DFT results

When LiNp2VO8 in Cmmm is calculated with r2SCAN, the volume per atom is 12.1 Å³/atom.